Calculations on MnPdAs in P-62m with DFT (r2SCAN) (remark: the magnetic order is undecided) yield a saturation magnetic polarisation Js of 0.98 T, a magnitude of the spin polarisation of the Fermi-level density of states of 75 % and a ferromagnetic stabilization energy relative to the lowest competing magnetic order of 4 meV per magnetic atom.